Computed values

Within r2SCAN, Al₂CuAgNi₄ (space group R3̄m, no. 166) is found to have a DOS near EF (about ±0.2 eV) of 0.547 states/eV per atom.
Within PBEsol, RuPrNaH₆ (space group F4̄3m, no. 216) is found to have a DOS near EF (about ±0.2 eV) of 1.090 states/eV per atom, a spin polarisation near the Fermi level of 100 % and a max. atomic spin moment ms of 1.909 μ_B.
Within HSE12s, Ti₄C₃O (space group Cmmm, no. 65) is found to have a DOS near EF (about ±0.2 eV) of 0.227 states/eV per atom.
Within r2SCAN, LiCuPdLa (space group R3m, no. 160) (shear strain of +3.6% between the [112̄0] and [11̄00] directions) is found to have a DOS near EF (about ±0.2 eV) of 0.452 states/eV per atom, a mean carrier speed at the Fermi energy of 4.654 10⁵ m/s, a total energy per atom referenced to zero strain of 2.158 meV per atom and a σ_shear of 0.932 GPa.
Within r2SCAN, Cu₂NiIr (space group C2/m, no. 12) (+1% biaxial strain parallel to (100)) is found to have a DOS near EF (about ±0.2 eV) of 0.946 states/eV per atom, a mean carrier speed at the Fermi energy of 2.928 10⁵ m/s, a total energy per atom referenced to zero strain of 3.454 meV per atom and a mean in-plane normal stress in the tension-positive convention of 4.398 GPa.
NbS (space group P-6m2) (+1.5% biaxial strain in the (0001) plane) was studied in PBEsol, where its DOS near EF (about ±0.2 eV) equals 0.617 states/eV per atom, its mean carrier speed at the Fermi energy equals 5.608 10⁵ m/s, its total energy per atom referenced to zero strain equals 6.742 meV per atom and its mean in-plane normal stress in the tension-positive convention equals 4.599 GPa.
Within r2SCAN, Eu2BiSb2 (space group Immm) (-1% uniaxial strain along [010]) is found to have a DOS near EF (about ±0.2 eV) of 1.316 states/eV per atom, a spin polarisation near the Fermi level of 76.18 % and a max. atomic spin moment ms of 6.477 μ_B.
B2 GaRu (+1.5% biaxial strain parallel to (001)) was studied in r2SCAN, where its DOS near EF (about ±0.2 eV) equals 0.846 states/eV per atom, its mean carrier speed at the Fermi energy equals 5.051 10⁵ m/s, its total energy per atom referenced to zero strain equals 5.630 meV per atom and its mean in-plane normal stress in the tension-positive convention equals 4.554 GPa.